DFT results

PBEsol gives a (10-11) film of Mg2LaAs2 (about 10 Å thick (on the ordered crystal's own axes), with Sb for the outermost As) a density of states within about 0.2 eV of the Fermi energy of 0.510 states/eV per atom. vdW-DF predicts that CaCu2O3 (space group Pmmn, no. 59) (remark: doubtful: the average over energy may be far from the value at the Fermi level itself, and can even change the other way) has a density of states within about 0.4 eV of the Fermi energy of 0.282 states/eV per atom. SOGGA predicts that a neutral Si vacancy (next to 4 Mo, 5 Si and 1 W) in HfWMo2Si8 (space group Cmmm) (24-atom cell) has a density of states within about 0.4 eV of the Fermi energy of 0.424 states/eV per atom. r2SCAN gives a HfNbTa(100) slab (space group I4mm, no. 107) (8.4 Å film) a density of states within about 0.2 eV of the Fermi energy of 1.187 states/eV per atom. PET-OMAD-S (machine-learned potential) predicts that a copper substitutional on zinc (site 6 of 7) in MgSe2Te6Zn7 (space group Cm, no. 8) (1 in 14) has a substitution energy of 1.07 eV. PBEsol gives a neutral Cu interstitial in YPt2Cu2 (space group I4/mmm) (25-atom cell, from the pure elements) an E_form of 0.49 eV. r2SCAN+D3(BJ) gives TeAsI (space group C2/m) a length of lattice vector a of 13.80 Å, a lattice parameter b of 4.058 Å and a c-axis lattice parameter of 9.105 Å. vdW-DF3-opt2 predicts that the (11-20) surface of InGa4Bi (space group P6/mmm) (11.8 Å film) has an E_vac − EF of 4.31 eV. HSE06 gives an AgMg4Pt2(10-11) slab (space group R-3m, no. 166) (11.5 Å film) an E_vac − EF of 3.46 eV. r2SCAN+D3(BJ) gives a neutral P interstitial in Ga3PAsSb (space group P-4m2) (24-atom cell, from the pure elements) (remark: doubtful: it includes the strain energy of another functional's geometry) an E_form of 2.56 eV. LDA gives a tin substitutional on magnesium (site 3 of 3) in Ag6AlMg5 (space group C2/m, no. 12) (1 in 10) a density of states within about 0.4 eV of the Fermi energy of 0.253 states/eV per atom. PBEsol predicts that a neutral germanium vacancy (site 3 of 6) in Ge3Sn (space group R3m, no. 160) (32-atom cell) has a density of states within about 0.4 eV of the Fermi energy of 0.193 states/eV per atom. r2SCAN+D3(BJ)-ATM+SOC gives an arsenic substitutional on silicon (10-fold site) in moly disilicide (MoSi2) (space group Pnma, no. 62) (1 in 16) a density of states within about 0.4 eV of the Fermi energy of 0.117 states/eV per atom. LDA predicts that CaLa2Ni4Ga2 (space group C2/m) (remark: doubtful: it includes the strain energy of another functional's geometry) has a heat of formation of -0.46 eV/atom. MS-B86bl predicts that a copper substitutional on magnesium in AuInMg2 (space group P4/mmm, no. 123) (1 in 16) has a density of states within about 0.4 eV of the Fermi energy of 0.332 states/eV per atom. r2SCAN+D4 predicts that a zinc substitutional on silver in Ag2HgO4 (space group I41/a, no. 88) (1 in 8) has a net spin magnetisation per cell of 1 Bohr magnetons and a largest single-site spin moment (m_max) of 0.203 Bohr magnetons.